Relaxed structures from a DFT study of P on Sb's site at the Sb core of the 30° Shockley partial in GaSb (F-43m)

They can include metastable forms and reference structures, such as a clean host or a free molecule. Learned potentials proposed many of the starting structures, and made any amorphous part.

The defect in the dipole's cell (Ga288PSb287), relaxed in r2SCAN:
576
Lattice="23.1983 -21.2788 1.0439 21.9976 21.2788 -0.9209 0 0 17.3492" pbc="T T T"
Sb 13.519 10.181 -0.388
Ga 31.086 11.087 -0.313
Sb 18.587 6.606 -0.196
Sb 26.132 6.626 -0.164
Ga 21.1 7.494 -0.162
Ga 28.628 7.511 -0.222
Sb 21.08 10.154 -0.176
Sb 28.602 10.165 -0.227
Ga 23.588 11.039 -0.171
Ga 16.045 11.054 -0.249
Sb 16.072 13.718 -0.219
Ga 26.094 14.586 -0.165
Sb 23.707 3.084 -0.078
Ga 18.642 3.942 -0.124
Ga 26.201 3.972 -0.106
Sb 23.593 13.698 -0.133
Ga 18.595 14.596 -0.144
Sb 26.125 17.243 -0.085
Sb 18.661 17.254 -0.055
Ga 21.184 18.154 -0.027
Ga 16.232 0.366 0.069
Ga 23.821 0.432 0.052
P 13.995 -0.481 0.157
Ga 29.064 -3.098 0.264
Ga 14.038 -2.923 0.294
Sb 31.694 -7.506 0.434
Sb 34.228 -3.877 0.433
Ga 11.636 -6.786 0.499
Ga 34.211 -6.564 0.535
Sb 11.676 -4.159 0.505
Sb 9.1 -7.555 0.639
Ga 6.616 -3.133 0.771
Ga 36.775 -3.036 0.929
Sb 6.684 -0.454 0.924
Ga 4.24 0.479 1.045
Sb 44.601 -0.457 1.181
Ga 42.124 0.448 1.246
Sb 4.575 3.122 1.304
Sb 36.935 -0.39 1.406
Ga 7.13 3.988 1.371
Sb 7.185 6.649 1.478
Ga 37.317 4.057 1.622
Sb 37.354 6.697 1.657
Ga 9.725 7.49 1.692
Sb 12.385 2.995 1.804
Sb 34.832 3.221 1.825
Ga 32.361 7.568 1.797
Sb 32.343 10.208 1.825
Ga 12.258 11.096 1.754
Ga 14.866 3.978 1.948
Sb 14.812 6.635 1.864
Sb 29.887 6.636 1.936
Sb 17.313 10.173 1.933
Ga 27.342 11.037 1.949
Sb 10.409 -0.681 1.998
Ga 29.946 3.98 2.004
Sb 22.37 6.62 2.015
Ga 17.33 7.513 1.956
Ga 24.873 7.502 2.005
Sb 24.843 10.156 1.993
Ga 19.828 11.051 1.989
Sb 19.842 13.71 2.028
Sb 27.336 13.688 1.983
Ga 22.353 14.595 2.046
Sb 32.518 -0.436 2.131
Ga 12.837 0.36 2.098
Sb 19.933 3.087 2.067
Sb 27.462 3.087 2.065
Ga 22.438 3.967 2.076
Sb 22.405 17.253 2.135
Ga 24.913 18.151 2.111
Sb 25.124 -0.455 2.21
Ga 20.049 0.439 2.219
Ga 27.617 0.433 2.167
Ga 22.769 -17.265 2.348
Sb 17.55 -0.456 2.258
Sb 20.265 -18.164 2.381
Sb 22.834 -14.609 2.429
Ga 25.345 -13.725 2.441
Ga 22.829 -6.64 2.439
Sb 15.251 -3.955 2.447
Sb 22.767 -3.987 2.369
Ga 17.746 -3.1 2.399
Ga 25.269 -3.107 2.373
Ga 17.847 -13.702 2.494
Sb 17.851 -11.051 2.519
Sb 25.369 -11.067 2.472
Ga 20.35 -10.173 2.472
Ga 27.885 -10.188 2.519
Sb 20.327 -7.521 2.455
Sb 27.877 -7.528 2.493
Ga 15.3 -6.623 2.513
Sb 30.352 -3.981 2.477
Ga 32.862 -3.054 2.529
Ga 30.394 -6.642 2.575
Ga 10.345 -3.266 2.611
Sb 32.946 -11.105 2.686
Ga 12.85 -10.213 2.659
Sb 12.835 -7.569 2.693
Sb 35.478 -7.502 2.74
Ga 34.809 0.707 2.66
Ga 7.83 -6.711 2.825
Sb 7.848 -4.069 2.886
Ga 38.011 -6.654 2.982
Ga 8.137 0.456 2.989
Sb 38.066 -3.992 3.07
Ga 40.616 -3.126 3.167
Sb 3.063 -0.459 3.214
Ga 0.587 0.456 3.283
Sb 40.891 -0.47 3.4
Ga 38.423 0.395 3.503
Sb 8.442 3.068 3.527
Sb 38.54 3.088 3.733
Ga 36.111 7.564 3.845
Ga 11.021 3.841 3.907
Sb 11.008 6.543 3.883
Ga 33.625 4.173 3.985
Sb 33.589 6.781 3.978
Ga 13.517 7.497 4.006
Sb 13.518 10.176 3.951
Ga 31.094 11.056 4.02
Sb 18.599 6.629 4.142
Ga 28.633 7.516 4.11
Sb 28.598 10.168 4.108
Ga 16.041 11.058 4.09
Sb 16.061 13.726 4.123
Sb 16.151 3.087 4.16
Sb 31.208 3.092 4.157
Ga 18.662 3.974 4.217
Ga 26.2 3.967 4.228
Sb 26.139 6.623 4.169
Ga 21.11 7.508 4.176
Sb 21.088 10.165 4.159
Ga 23.596 11.049 4.166
Sb 23.607 13.707 4.201
Ga 18.586 14.596 4.2
Ga 26.111 14.594 4.17
Sb 26.162 17.254 4.247
Ga 31.274 0.41 4.309
Sb 23.707 3.085 4.255
Sb 18.641 17.255 4.296
Ga 21.161 18.153 4.317
Sb 28.803 -0.457 4.391
Sb 21.361 -0.45 4.379
Ga 16.297 0.44 4.427
Ga 23.855 0.433 4.363
Sb 24.003 -18.159 4.51
Ga 26.526 -17.261 4.525
Ga 21.503 -3.1 4.526
Sb 13.802 -0.478 4.488
Ga 19.022 -17.268 4.57
Sb 19.082 -14.61 4.643
Sb 26.597 -14.605 4.613
Ga 21.583 -13.722 4.607
Sb 21.598 -11.065 4.638
Ga 24.105 -10.183 4.637
Sb 24.087 -7.527 4.618
Ga 26.598 -6.651 4.646
Ga 19.072 -6.642 4.624
Sb 19.014 -3.991 4.56
Sb 26.541 -3.996 4.566
Ga 14.019 -3.12 4.642
Ga 29.048 -3.102 4.608
Ga 29.122 -13.727 4.68
Sb 29.158 -11.062 4.703
Ga 16.599 -10.161 4.693
Sb 16.572 -7.507 4.673
Sb 14.118 -11.08 4.793
Ga 31.686 -10.184 4.826
Sb 31.699 -7.506 4.77
Ga 11.548 -6.646 4.848
Sb 34.247 -3.88 4.768
Ga 34.22 -6.566 4.869
Sb 11.53 -3.977 4.86
Sb 9.074 -7.574 4.977
Ga 6.674 -3.142 5.102
Ga 36.817 -3.079 5.245
Sb 6.93 -0.476 5.204
Ga 34.897 0.701 5.174
Ga 4.426 0.452 5.333
Sb 44.516 -0.457 5.551
Ga 42.037 0.452 5.633
Sb 4.601 3.11 5.63
Sb 37.182 -0.46 5.689
Ga 7.144 3.978 5.693
Sb 7.196 6.642 5.802
Ga 37.344 4.063 5.917
Sb 37.363 6.701 5.991
Ga 9.734 7.479 6.014
Sb 34.874 3.2 6.074
Ga 12.258 11.096 6.091
Sb 12.328 3.022 6.19
Sb 14.802 6.617 6.207
Ga 32.352 7.575 6.182
Sb 32.339 10.211 6.185
Ga 14.853 3.951 6.295
Ga 29.935 3.983 6.303
Sb 29.878 6.638 6.275
Ga 17.322 7.507 6.295
Ga 24.878 7.502 6.338
Sb 17.31 10.168 6.268
Sb 24.842 10.155 6.33
Ga 19.828 11.046 6.325
Ga 27.34 11.032 6.289
Sb 27.327 13.682 6.328
Sb 32.743 -0.378 6.412
Sb 19.946 3.092 6.403
Sb 27.452 3.086 6.405
Ga 22.446 3.971 6.414
Sb 22.376 6.624 6.35
Sb 19.847 13.705 6.36
Ga 22.358 14.595 6.378
Ga 24.922 18.157 6.434
Ga 20.119 0.442 6.538
Ga 27.562 0.432 6.546
Sb 22.414 17.253 6.46
Sb 17.641 -0.454 6.561
Sb 25.081 -0.458 6.57
Sb 20.249 -18.161 6.726
Ga 22.758 -17.263 6.691
Sb 22.762 -3.987 6.71
Ga 17.757 -3.106 6.719
Ga 25.263 -3.109 6.713
Ga 12.575 0.416 6.734
Sb 22.828 -14.607 6.77
Ga 17.852 -13.696 6.823
Ga 25.339 -13.717 6.781
Sb 25.369 -11.059 6.81
Ga 20.35 -10.173 6.812
Sb 20.323 -7.521 6.798
Sb 27.886 -7.518 6.83
Ga 22.824 -6.641 6.78
Sb 15.277 -4.009 6.799
Sb 30.375 -3.96 6.808
Sb 17.849 -11.044 6.854
Ga 27.888 -10.179 6.859
Ga 15.319 -6.661 6.859
Ga 30.407 -6.627 6.909
Ga 32.89 -3.015 6.851
Sb 32.95 -11.114 7.017
Ga 12.848 -10.222 6.962
Sb 12.839 -7.583 6.957
Sb 35.473 -7.502 7.082
Ga 10.309 -3.259 7.137
Ga 7.82 -6.726 7.17
Ga 38.003 -6.65 7.333
Sb 7.821 -4.086 7.259
Sb 38.047 -3.986 7.438
Ga 40.591 -3.114 7.518
Sb 3.114 -0.451 7.477
Ga 7.943 0.475 7.498
Ga 0.636 0.457 7.561
Sb 10.297 -0.667 7.747
Sb 40.77 -0.45 7.796
Ga 38.282 0.485 7.942
Sb 8.397 3.087 7.887
Sb 38.511 3.146 8.085
Sb 10.99 6.574 8.237
Ga 36.107 7.566 8.181
Ga 10.979 3.888 8.276
Ga 33.639 4.008 8.297
Sb 33.624 6.665 8.304
Ga 13.513 7.499 8.345
Sb 13.518 10.178 8.288
Sb 28.592 10.154 8.447
Ga 16.044 11.053 8.426
Ga 31.074 11.065 8.361
Sb 16.171 3.087 8.5
Sb 31.172 3.119 8.483
Sb 18.606 6.637 8.479
Sb 26.129 6.622 8.51
Ga 21.116 7.512 8.512
Ga 28.623 7.502 8.452
Sb 21.087 10.167 8.499
Ga 23.594 11.046 8.504
Sb 16.072 13.718 8.456
Sb 23.594 13.703 8.541
Ga 18.596 14.596 8.531
Ga 26.094 14.587 8.51
Ga 31.396 0.476 8.554
Sb 23.706 3.083 8.597
Ga 18.673 3.984 8.55
Ga 26.199 3.969 8.569
Sb 26.122 17.243 8.589
Sb 18.661 17.254 8.619
Ga 21.184 18.155 8.648
Sb 21.336 -0.451 8.747
Sb 28.9 -0.447 8.688
Ga 16.458 0.449 8.734
Ga 23.825 0.43 8.726
Sb 24.014 -18.16 8.838
Sb 14.015 -0.481 8.823
Ga 19.017 -17.26 8.916
Ga 26.536 -17.264 8.851
Sb 26.604 -14.607 8.941
Ga 21.579 -13.72 8.948
Sb 19.003 -3.988 8.9
Sb 26.55 -3.985 8.901
Ga 21.495 -3.102 8.867
Ga 29.062 -3.097 8.938
Sb 19.075 -14.6 8.985
Ga 29.131 -13.738 9.01
Sb 21.6 -11.063 8.977
Sb 29.16 -11.071 9.037
Ga 16.592 -10.182 9.038
Ga 24.107 -10.179 8.976
Sb 16.565 -7.531 9.029
Sb 24.092 -7.522 8.955
Ga 19.06 -6.642 8.965
Ga 26.604 -6.642 8.981
Ga 14.036 -3.143 8.976
Sb 14.095 -11.063 9.132
Sb 31.695 -7.512 9.107
Sb 34.227 -3.878 9.108
Ga 31.688 -10.194 9.16
Ga 11.61 -6.827 9.174
Ga 34.211 -6.566 9.21
Sb 11.629 -4.215 9.181
Sb 9.079 -7.582 9.314
Ga 6.61 -3.133 9.446
Ga 36.775 -3.037 9.603
Sb 6.654 -0.455 9.607
Ga 4.218 0.48 9.721
Sb 44.602 -0.457 9.856
Ga 42.125 0.448 9.92
Sb 4.572 3.12 9.981
Sb 36.936 -0.39 10.081
Ga 7.128 3.986 10.052
Sb 7.183 6.647 10.155
Ga 37.317 4.058 10.297
Sb 37.353 6.697 10.333
Ga 9.724 7.484 10.375
Ga 12.258 11.094 10.43
Sb 12.367 3.038 10.513
Sb 34.831 3.221 10.5
Sb 14.813 6.632 10.54
Ga 32.359 7.563 10.473
Sb 32.341 10.202 10.5
Ga 14.872 3.973 10.63
Sb 29.885 6.634 10.611
Ga 17.33 7.517 10.632
Sb 17.313 10.176 10.61
Ga 27.341 11.036 10.625
Sb 10.37 -0.677 10.678
Sb 19.94 3.091 10.743
Sb 27.459 3.086 10.741
Ga 29.944 3.978 10.68
Sb 22.374 6.624 10.69
Ga 24.875 7.503 10.68
Sb 24.843 10.156 10.669
Ga 19.829 11.053 10.665
Sb 19.842 13.711 10.703
Sb 27.332 13.687 10.658
Ga 22.353 14.596 10.722
Sb 32.517 -0.436 10.804
Ga 27.611 0.432 10.846
Ga 22.442 3.97 10.753
Sb 22.405 17.254 10.81
Ga 24.912 18.151 10.787
Sb 25.116 -0.454 10.893
Ga 20.093 0.442 10.917
Ga 22.769 -17.265 11.023
Sb 22.766 -3.985 11.046
Ga 25.269 -3.106 11.049
Sb 17.608 -0.45 10.962
Ga 12.735 0.434 10.96
Sb 20.264 -18.163 11.055
Sb 22.834 -14.609 11.103
Ga 25.345 -13.725 11.115
Sb 25.368 -11.067 11.146
Ga 20.348 -10.173 11.149
Sb 20.325 -7.521 11.132
Ga 22.826 -6.639 11.116
Sb 30.352 -3.982 11.15
Ga 17.754 -3.103 11.068
Ga 17.845 -13.698 11.173
Sb 17.847 -11.045 11.202
Ga 27.885 -10.188 11.193
Sb 27.876 -7.528 11.166
Ga 15.313 -6.658 11.209
Ga 30.394 -6.643 11.248
Sb 15.273 -4.006 11.152
Ga 32.861 -3.054 11.203
Ga 12.848 -10.22 11.335
Ga 10.338 -3.266 11.287
Ga 34.808 0.707 11.333
Sb 32.946 -11.11 11.364
Sb 12.834 -7.578 11.367
Sb 35.478 -7.504 11.415
Ga 7.826 -6.715 11.5
Sb 7.843 -4.072 11.56
Ga 38.012 -6.655 11.657
Sb 38.067 -3.993 11.745
Ga 8.114 0.449 11.667
Ga 40.616 -3.126 11.842
Sb 3.059 -0.459 11.897
Ga 0.584 0.455 11.962
Sb 40.893 -0.471 12.075
Ga 38.425 0.395 12.178
Sb 8.441 3.062 12.206
Sb 38.54 3.087 12.408
Ga 36.111 7.564 12.522
Ga 11.017 3.847 12.623
Sb 11.002 6.549 12.581
Sb 13.518 10.175 12.627
Ga 33.625 4.173 12.66
Sb 33.589 6.781 12.655
Ga 13.515 7.494 12.683
Ga 31.094 11.055 12.695
Sb 16.15 3.086 12.844
Sb 31.208 3.092 12.832
Sb 18.598 6.628 12.817
Sb 26.138 6.622 12.846
Ga 28.633 7.516 12.786
Sb 21.088 10.164 12.835
Sb 28.598 10.167 12.783
Ga 23.595 11.048 12.841
Ga 16.04 11.058 12.767
Sb 16.061 13.725 12.799
Ga 26.111 14.594 12.846
Sb 23.707 3.085 12.933
Ga 18.662 3.972 12.891
Ga 26.2 3.967 12.905
Ga 21.11 7.507 12.851
Sb 23.606 13.706 12.877
Ga 18.586 14.596 12.876
Sb 26.162 17.254 12.923
Ga 31.274 0.41 12.984
Sb 18.642 17.255 12.972
Ga 21.162 18.152 12.994
Sb 28.803 -0.457 13.066
Sb 21.36 -0.449 13.09
Ga 16.301 0.439 13.104
Ga 23.854 0.433 13.056
Sb 24.002 -18.16 13.185
Ga 19.022 -17.269 13.244
Ga 26.524 -17.261 13.201
Sb 19.015 -3.989 13.236
Sb 26.541 -3.996 13.241
Ga 21.505 -3.1 13.205
Sb 19.083 -14.61 13.318
Sb 26.597 -14.605 13.288
Ga 21.583 -13.722 13.282
Sb 21.598 -11.065 13.313
Ga 24.105 -10.183 13.311
Sb 24.087 -7.527 13.293
Ga 26.598 -6.651 13.32
Ga 19.071 -6.64 13.303
Ga 14.017 -3.123 13.316
Ga 29.049 -3.103 13.282
Sb 13.807 -0.479 13.261
Ga 29.121 -13.725 13.355
Sb 29.158 -11.061 13.377
Ga 16.598 -10.159 13.383
Sb 16.57 -7.503 13.38
Sb 31.699 -7.504 13.443
Sb 34.246 -3.88 13.441
Sb 14.118 -11.08 13.471
Ga 31.685 -10.182 13.5
Ga 11.547 -6.647 13.519
Ga 34.22 -6.566 13.543
Sb 11.528 -3.978 13.533
Sb 9.074 -7.576 13.65
Ga 6.674 -3.144 13.778
Ga 34.898 0.701 13.847
Ga 36.817 -3.08 13.919
Sb 6.932 -0.478 13.889
Ga 4.43 0.452 14.015
Sb 44.516 -0.458 14.23
Ga 42.037 0.45 14.309
Sb 4.601 3.11 14.307
Sb 37.182 -0.461 14.363
Ga 7.144 3.98 14.367
Sb 7.194 6.644 14.478
Ga 37.344 4.062 14.592
Sb 34.874 3.199 14.749
Sb 37.363 6.7 14.666
Ga 9.727 7.495 14.698
Ga 12.258 11.099 14.765
Sb 12.352 2.954 14.899
Sb 14.799 6.612 14.882
Ga 32.353 7.579 14.858
Sb 17.309 10.163 14.944
Sb 32.341 10.216 14.861
Ga 14.842 3.946 14.978
Ga 29.937 3.985 14.978
Sb 22.373 6.621 15.026
Sb 29.88 6.641 14.95
Ga 17.318 7.5 14.97
Ga 24.875 7.5 15.014
Sb 24.841 10.153 15.005
Ga 19.826 11.043 15.001
Ga 27.34 11.032 14.965
Sb 19.846 13.703 15.036
Sb 27.329 13.681 15.004
Sb 32.745 -0.379 15.085
Sb 19.939 3.088 15.079
Sb 27.454 3.087 15.081
Ga 22.442 3.967 15.091
Ga 22.357 14.593 15.054
Sb 22.415 17.252 15.136
Ga 24.923 18.156 15.11
Ga 20.075 0.441 15.239
Ga 27.568 0.433 15.224
Sb 17.58 -0.454 15.274
Sb 25.088 -0.459 15.252
Sb 20.249 -18.162 15.4
Ga 22.758 -17.264 15.366
Sb 22.828 -14.607 15.444
Sb 22.763 -3.989 15.388
Ga 17.753 -3.1 15.389
Ga 25.264 -3.109 15.39
Ga 17.854 -13.699 15.501
Ga 25.339 -13.717 15.456
Sb 25.37 -11.059 15.484
Sb 17.852 -11.049 15.535
Ga 20.351 -10.172 15.488
Ga 27.888 -10.179 15.534
Sb 20.324 -7.52 15.474
Sb 27.887 -7.518 15.504
Ga 22.826 -6.642 15.456
Sb 15.259 -3.953 15.502
Sb 30.376 -3.959 15.482
Ga 32.891 -3.015 15.525
Ga 12.85 -10.216 15.638
Sb 12.838 -7.574 15.632
Ga 15.305 -6.62 15.557
Ga 30.407 -6.626 15.583
Ga 12.691 0.338 15.594
Sb 32.946 -11.103 15.695
Sb 35.473 -7.5 15.756
Ga 7.823 -6.726 15.844
Ga 10.312 -3.264 15.814
Sb 7.823 -4.087 15.933
Ga 38.003 -6.649 16.008
Sb 38.046 -3.985 16.113
Ga 40.59 -3.114 16.193
Sb 3.119 -0.452 16.157
Ga 0.64 0.456 16.24
Ga 7.98 0.487 16.166
Sb 10.331 -0.679 16.448
Sb 40.769 -0.45 16.471
Ga 38.281 0.485 16.616
Sb 8.411 3.099 16.559
Sb 38.511 3.144 16.76
Ga 11 3.891 16.944
Sb 10.992 6.576 16.908
Ga 36.109 7.568 16.855
Ga 33.641 4.009 16.971
Sb 33.625 6.667 16.979
Ga 13.513 7.503 17.018
Ga 31.401 0.477 17.228
Sb 16.13 3.035 17.176
Sb 31.174 3.12 17.157
Sb 21.33 -0.452 17.423
Sb 28.908 -0.448 17.363
Sb 24.015 -18.16 17.513
Ga 26.536 -17.264 17.526
Ga 21.49 -3.104 17.542
Ga 19.019 -17.264 17.59
Sb 26.603 -14.607 17.616
Ga 21.58 -13.721 17.622
Sb 24.095 -7.523 17.629
Ga 19.06 -6.636 17.64
Sb 18.995 -3.982 17.575
Sb 26.553 -3.987 17.576
Sb 19.078 -14.605 17.659
Ga 29.129 -13.736 17.685
Sb 21.602 -11.064 17.651
Sb 29.159 -11.069 17.712
Ga 16.591 -10.177 17.712
Ga 24.109 -10.18 17.651
Sb 16.564 -7.522 17.704
Ga 26.607 -6.643 17.656
Sb 14.095 -11.061 17.807
Ga 31.684 -10.186 17.837
